Simulation summary

Crystal & System & Functional & Remark & Result \\
\hline
tetragonal (P42/nmc) ZrO2 with Al on 12.5% of the cation sites and compensating vacancies on 3.12% of the O sites & clamped to the polar phase's (001) plane at -2% biaxial strain, in its own lowest orientation, one quasi-random Zr28Al4O62 cell & r2SCAN+rVV10 & the tetragonal cell is distorted, and is tetragonal only on average & cell volume normalized per cation site 32.51 Å3; in-plane film stress, averaged over the two in-plane directions (tensile > 0) -5.0 GPa \\
N_1 on Au(111) & - & RPBE & not checked against measurements & E$_{ad}$, free-atom reference (negative for exothermic adsorption) -2.238 eV \\
clean monoclinic HfO$_2$($\bar{1}$11) surface & surface Hf atom (bonded to 6 O, and to Cl of the adsorbate; 1.4 Å below the adsorbate-free surface's top heavy atom; Hf-O 2.10 to 2.19 Å, Hf-adsorbate Cl 2.67 Å) beside the adsorbed product of the step SiCl3* → SiCl2* + Cl* (earlier: Si2Cl6 dissociates at its bond to SiCl3; SiCl3 = trichlorosilyl), 0.76 nm⁻² coverage & PBEsol ΔSCF on r2SCAN+rVV10 geometries & its lab check passed, but had no case like this; its calibration, in a metal, may not carry over; the product may have lower forms; less sure for a transition metal in a compound & Hf 4f7/2 core-level binding energy (CLBE, from the surface's pre-adsorption vacuum level, aligned to one measured peak) 21.67 eV \\
gaseous YCl2(NiPr2) & name: dichloro(diisopropylamido)yttrium & G0W0@ωB97X-D3(BJ)//ωB97X-D3(BJ) & not checked against measurements & binding energy of occupied level 7, counted from the highest, with levels of like energy grouped 12.0 eV; binding energy of occupied level 8, counted from the highest, with levels of like energy grouped 12.3 eV; binding energy of occupied level 9, counted from the highest, with levels of like energy grouped 12.7 eV; binding energy of occupied level 10, counted from the highest, with levels of like energy grouped 13.2 eV; binding energy of occupied level 11, counted from the highest, with levels of like energy grouped 13.4 eV; binding energy of occupied level 12, counted from the highest, with levels of like energy grouped 14.4 eV \\